Computed values

Crystal	System	Theory	Result	expt.
diamond (carbon)	(111)-oriented surface, hydrogen-terminated film, 18.6 Å thick	DFT-LDA	computed smallest direct gap 2.695 eV	bulk C (diamond, Fd-3m): smallest direct gap 7.3 eV (298 K)
GaTe	sheet	CHGNet 0.3.0 (machine-learned potential)	mean in-plane Young's modulus of the sheet 15.72 N/m	-